crystal  symmetry  system  theory  remark  surface energy [J/m²]  observed
rhombohedral gallium aluminum oxide GaAlO3  R-3  (0001) slab, 17.7 Å thin film  SevenNet-l3i5 (machine-learned potential)  -  0.87  -
wurtzite ZnTe  -  (11-20) slab, 8.6 Å thin film  PET-OMat-S+D3(BJ) (machine-learned potential)  -  0.41  ZnTe (F-43m): surface energy = 0.56 J/m² ((110) face, fracture energy, fracture experiments)
orthorhombic ordered W0.75Mo0.25Si2  Cmmm  (010) slab, 3.9 Å thin film  PET-MAD-S 1.6 (machine-learned potential)  -  2.07  -
V2HfTa2C5  Immm  (010) surface, 8.8 Å film  PET-OMAD-S (machine-learned potential)  -  1.45  -
cubic CaHF  F-43m  (110) slab, 7.6 Å thin film  GGA-PBE  doubtful: it includes the strain energy of another functional's geometry  0.53  -
rock-salt SrS  Fm-3m  (110) slab, 6.4 Å thin film  GGA-PBE  -  0.88  -
trigonal MgCd2SeTe2  P3m1  (11-20) slab, 9.1 Å thin film  GGA-PBE  -  0.23  -
ZrTaC2  P4/mmm  (110) surface, 9.2 Å film  PW91  doubtful: it includes the strain energy of another functional's geometry  1.38  -
Sc2AlAs3  Immm  (001) surface, 5.7 Å film  GGA-PBEsol  doubtful: it includes the strain energy of another functional's geometry  1.42  -
trigonal Zn3CdS2Se2  P3m1  (11-20) slab, 8.0 Å thin film  GGA-PBE  -  0.23  -
orthorhombic yttrium lead vanadium oxide YPb2VO6  Amm2  (010) slab, 9.3 Å thin film  PET-OMat-S (machine-learned potential)  -  0.56  -
hexagonal Ba-Sn compound BaSn5  P6/mmm  (11-20) slab, 5.3 Å thin film  r²SCAN  -  0.35  -
monoclinic indium gallium aluminum arsenide In2GaAl2As5  Cm  (010) slab, 8.3 Å thin film  GGA-PBEsol  -  0.64  -
tetragonal tungsten iridium oxide WIrO4  P-42_1m  (100) slab, 9.2 Å thin film  GGA-PBE  -  1.14  -
monoclinic Al2AsN  Cm  (010) slab, 7.1 Å thin film  MACE-MPA-0 (machine-learned potential)  -  0.51  -
rhombohedral Sc2OSeTe  R3m  (11-20) slab, 3.7 Å thin film  PET-OMAD-S (machine-learned potential)  -  0.52  -